[DFT (LDA)] monoclinic NiCu2SiSe2Te2 (C2) (remark: doubtful: it includes the strain energy of another functional's geometry): enthalpy of formation = -0.10 eV atom⁻¹
[optPBE-vdW] orthorhombic InAu2Y2 (Cmmm): mean density of states in a window of roughly ±0.2 eV centred on EF = 0.678 states/eV per atom
[PET-MAD-S 1.6 (machine-learned potential)] MgWS4 (P2/c), -1.5% biaxial strain in the (100) plane: lowest ω_opt(Γ) (< 0 if imaginary) = 52.43 1/cm
[MS0] trigonal Cu2Pt3 (P-3m1): computed band gap = 0.00 eV
[optB88-vdW] orthorhombic RuW2Ti (Immm): mean density of states in a window of roughly ±0.2 eV centred on EF = 0.638 states/eV per atom, average Fermi velocity = 5.196 10⁵ m/s
[OFR2] hexagonal RhRu (P-6m2): computed band gap = 0.00 eV
[PET-OMat-S (machine-learned potential)] tetragonal CuNi2Nb (P4/mmm): cell volume per atom = 13.0 Å^3/atom
[rVV10] monoclinic SnCuSeS2 (C2/m): enthalpy of formation = -0.28 eV atom⁻¹